Calculated properties

tetragonal CN2Nb4 in I4/mmm was studied in optB88-vdW (remark: doubtful: it includes the strain energy of another functional's geometry), where its formation energy equals -0.99 eV per atom.
Within GGA-PBEsol, cubic CuGeLi2 in F-43m is found to have a formation energy of -0.33 eV per atom.
Within GGA-PBEsol, AlPN2 in P-4m2 is found to have a formation energy of -0.17 eV per atom.
NaPCO in R3m was studied in SevenNet-l3i5 (machine-learned potential), where its formation energy equals -0.49 eV per atom.
trigonal ordered Ta0.5Nb0.5N in P-3m1 was studied in r2SCAN meta-GGA, where its formation energy equals -1.28 eV per atom.
Within MS2, cubic Ca3NSb in Pm-3m (remark: doubtful: it includes the strain energy of another functional's geometry) is found to have a formation energy of -1.12 eV per atom.
Within PET-OMat-S+D3(BJ) (machine-learned potential), trigonal AlGaN3Sc in P3m1 is found to have a formation energy of -1.19 eV per atom.
trigonal C2HfSi in P3m1 was studied in PET-OMat-S (machine-learned potential), where its formation energy equals -0.08 eV per atom.